DFT results

Ba3V2O8 [R-3m], P substituting for O (5-fold site), 12.5% P / vdW-DF-C09 / total magnetization of the cell 1 Bohr magnetons / largest single-site spin moment (m_max) 0.659 Bohr magnetons
Ba3Sb2P [P-62m], Sn substituting for Sb, 12.5% Sn / DFT-r2SCAN / total magnetization of the cell 1 Bohr magnetons / largest single-site spin moment (m_max) 0.225 Bohr magnetons
beta-Y2Si2O7 [No. 12], Y-site Ag (Ag(Y)), 1/6 substitution / r2SCAN+D3(BJ)-ATM / total magnetization of the cell 2 Bohr magnetons / largest single-site spin moment (m_max) 0.779 Bohr magnetons
Hf2TiSiC4 [P3m1], Nb substituting for Ti, 1 in 4 / DSH (remark: doubtful) / total magnetization of the cell 1 Bohr magnetons
α-La2W2O9, La-site Ti (Ti(La)) (site 1 of 2), 1/4 substitution / r2SCAN+D3(BJ) / total magnetization of the cell 1 Bohr magnetons / largest single-site spin moment (m_max) 0.679 Bohr magnetons
Br6 Mg2 Ni1 [No. 12], Br-site Cl (Cl(Br)) (next to 2 Mg and 1 Ni), 1/18 substitution / rVV10 / total magnetization of the cell 6 Bohr magnetons / largest single-site spin moment (m_max) 1.435 Bohr magnetons
triclinic BiTaO4, Bi-site Mg (Mg(Bi)) (site 1 of 2), 1/4 substitution / DFT-PBEsol / total magnetization of the cell 0.992 Bohr magnetons / largest single-site spin moment (m_max) 0.179 Bohr magnetons
Mg1 O6 Zn5 [No. 3], Zn-site Cu (Cu(Zn)) (site 1 of 3), 1/10 substitution / DFT-r2SCAN / total magnetization of the cell 1 Bohr magnetons / largest single-site spin moment (m_max) 0.656 Bohr magnetons
As1 Ga2 In2 Sb3 [No. 6], neutral interstitial As (As(i)), 32 atoms per supercell / r2SCAN+rVV10 / total magnetization of the cell 1 Bohr magnetons / largest single-site spin moment (m_max) 0.176 Bohr magnetons
LuVO4 [C2/c], Ga substituting for V, 1 in 4 / DFT-r2SCAN / total magnetization of the cell 2 Bohr magnetons / largest single-site spin moment (m_max) 0.642 Bohr magnetons
Cl5 Cs2 Sc1 [No. 123], Sc-site Mg (Mg(Sc)), 1/4 substitution / vdW-DF2 (remark: doubtful: the moment doesn't fit the electron count, so bands are partly filled on this k-mesh) / total magnetization of the cell 0.855 Bohr magnetons / largest single-site spin moment (m_max) 0.178 Bohr magnetons
Ba2 O5 W1 [No. 62], W-site Sn (Sn(W)), 1/4 substitution / DFT-PBEsol / total magnetization of the cell 2 Bohr magnetons / largest single-site spin moment (m_max) 0.346 Bohr magnetons
Cd1 Cl6 Cs2 Sr1 [No. 225], neutral Sr vacancy (V(Sr)), 40 atoms per supercell / BLYP / total magnetization of the cell 2 Bohr magnetons / largest single-site spin moment (m_max) 0.155 Bohr magnetons
Ba3 Mn3 S1 Se8 Zn3 [No. 12], near configuration / DFT-r2SCAN (remark: not the ground state) / total magnetization of the cell 30 Bohr magnetons / largest single-site spin moment (m_max) 4.604 Bohr magnetons / energy change ΔE on forming the pair from isolated defects -0.014 eV
defect antifluorite Li6CoO4, Li-site Mn (Mn(Li)) (site 2 of 2), 4.17% Mn-doped / DFT-PBEsol / total magnetization of the cell 16 Bohr magnetons / largest single-site spin moment (m_max) 3.421 Bohr magnetons
Cd4Sn5GeO16 [P-1], neutral Cd vacancy (site 2 of 2), 26-atom cell / optB88-vdW / total magnetization of the cell 2 Bohr magnetons / largest single-site spin moment (m_max) 0.741 Bohr magnetons